First-principles data

| Formula | Case | Theory | Length of the new Si-Si bond in the product [Å] | Length of the new H-Si bond in the product [Å] |
|---|---|---|---|---|
| clean Si(111)-2×2 with adatoms | reaction SiH3Cl(g) → SiH2Cl* + H* (dissociative adsorption; SiH2Cl goes to the Si rest atom and H to the Si adatom) at an adatom and the nearest rest atom (bare Si and bare Si), 1.54 nm² surface cell | r2SCAN+rVV10 | 2.34 | 1.50 |